DFT results

| formula | case | theory | remark | C-C bond length within the adsorbate [Å] |
|---|---|---|---|---|
| N,N'-dimethylacetamidinate complex Al(Me-amd)(CH3)2 adsorbed on the Al-terminated (100) surface of NiAl | Me-amd: N,N'-dimethylacetamidinate | rev-vdW-DF2 | some starts fell apart, so it may be short-lived | 1.53 |